Computed values

AuTaF6 [P4_2/mcm] by r2SCAN → formation energy -2.7 eV atom⁻¹
Cd3SnSeTe3 [R3m], constrained to the Cd3ZnSeTe3 lattice by HSE06 (remark: without LO-TO splitting) → ω_max(Γ) 184 cm-1
ScPdAs [F-43m] by LDA (VWN) → hole conductivity effective mass (directional harmonic mean) 0.187 m_e
BaSrPCl [R3m] by PBEsol+D3(BJ) → calculated energy band gap 1.1 eV
Ba2IrZnN [P4/mmm] by HSE06 → volume 25 Å3/atom
Sc6AlSn [P4/mmm] by optB88-vdW → calculated energy band gap 0.0 eV
Ba3P2O8 [R-3m] by HLE16 → average electronic part of the relative permittivity 2.801, static refractive index n(0) averaged over directions 1.674, optical anisotropy Δn (ne − no) -0.004; vs observed: refractive index = 1.645 (at 589 nm, greatest principal value)
Mg4SnSe2Te3 [R3m] by LDA → calculated energy band gap 0.0 eV
AgInSn [Amm2] by PET-OMat-S (machine-learned potential) (remark: doubtful: it relaxed to a cell whose proportions differ from the given one's by over 8%) → formation energy 0.0 eV atom⁻¹
GaSb3SeTe5 [Pm] by HSE06+D3(BJ) → formation energy -0.2 eV atom⁻¹
CuCd [Pnma] by r2SCAN → formation energy 0.1 eV atom⁻¹
Sc2InY3N6 [P-3m1] by PET-OMAD-S+D3(BJ) (machine-learned potential) (remark: without LO-TO splitting) → ω_max(Γ) 614 cm-1
RbHgScF6 [P312], uniaxially strained by +2.4% along [11-20], zero transverse strain by PBEsol → static relative permittivity 8
Al2Se2Te [I41md], -1.5% uniaxial strain along [100] by r2SCAN → lattice parameter c 10.84 Å, calculated density 3.932 g/cm³, avg. NN distance rNN 2.446 Å, distance from tellurium to the closest atom in its first coordination shell 2.561 Å, first-shell Te bond distance (max.) 2.571 Å, mean strain normal to the load axis 0.283 %
Mg6LaTi [P4/mmm] by LDA (remark: not the ground state; doubtful) → formation energy 0.1 eV atom⁻¹
CSe2 (carbon diselenide) [Pa-3] by HSE06+D3 → calculated minimum vertical band gap 3.617 eV
ScSnTe [P4/nmm], +0.5% biaxial strain in the (001) plane by HSE06 → calculated energy band gap 0.0 eV
Ba2Ca4HfO8 [I4/mmm] by AM05 (remark: doubtful: the cell and its end members may not have kept one structure) → enthalpy of mixing ΔH_mix from the Fm-3m end members Ba6HfO8 and Ca6HfO8 130.1 meV per atom
ScHfIr2 [P4/mmm] by r2SCAN → basal-plane ρλ 26.59 10⁻¹⁶ Ω m², out-of-plane (c-axis) ρλ product 6.311 10⁻¹⁶ Ω m²
MgCo3Mn6O16 [P3m1] by SevenNet-l3i5 (machine-learned potential) (remark: not the ground state) → G_VRH 43.91 GPa, Young's modulus (Voigt–Reuss–Hill average) 117.9 GPa, highest phonon frequency at q = 0 for the cell used in the calculation 630.2 cm-1, enthalpy of mixing ΔH_mix from the P63mc end members Mg2Mn3O8 and Co2Mn3O8 0.622 meV per atom, ν_VRH 0.342, speed of sound (longitudinal, polycrystalline) 6.245 km/s
PdNiSn [P4_2/mmc], constrained to the CuNiSn lattice by r2SCAN → near-Fermi-level density of states (DOS, window half-width ≈ 0.2 eV) 0.498 states/eV per atom, maximum spin magnetic moment on a single atom 0.000 μB
ordered Ga0.25Al0.75N [P-4m2], -3.6% biaxial strain parallel to (001) by rSCAN → volume 10 Å3/atom
FeTl3 [P4_2/mnm] by PBEsol → net spin moment 0.5 Bohr magnetons per atom
Hf3Ti2In [Cmmm] by r2SCAN → min. optical phonon freq. at Γ (imag. as negative) 98.42 cm-1